Crystal	Space group	Case	Functional	Remark	Result
YSc4InN6	P-3m1, no. 164	neutral Sc-site vacancy (site 2 of 2), 36-atom cell	DFT-PBEsol	doubtful: the moment doesn't fit the electron count, so bands are partly filled on this k-mesh	net spin moment of the cell 1.719 μB; largest spin moment on one atom 0.234 μB
Ca4Pt3Ag	R-3m	(10-10) surface, 4.3 Å film	DFT-HSE06	-	theoretical band gap 0.00 eV
Ti5Mo	P-1, no. 2	(1 1 0) face, 5.3 Å film	DFT-r2SCAN	-	density of states within about 0.2 eV of the Fermi level 1.259 states/eV per atom
Ba6ZrO8	I4/mmm, no. 139	substitutional K on the Ba site, 1 in 12	DFT-r2SCAN	-	net spin moment of the cell 0.999 μB; largest spin moment on one atom 0.084 μB
copper germanium sulfide	Imm2, no. 44	substitutional I on the S site (next to 2 Cu and 2 Ge), 1 in 15	DFT-r2SCAN	-	density of states within about 0.4 eV of the Fermi level 0.124 states/eV per atom
NaMg2AlSe4	I-42m, no. 121	(1 0 0) face, 9.4 Å film	DFT-PBEsol	-	surface energy 0.61 J/m2
CeCr4Mn3O12	Im-3	-	DFT-PBEsol	not the ground state	spin polarisation near the Fermi level -64.27 %; largest spin moment on one atom 3.204 μB
In2GeTe6	C2/c, no. 15	-	SevenNet-0 (machine-learned potential)	-	lowest optical phonon at the zone centre (negative if imaginary) 10.98 cm⁻¹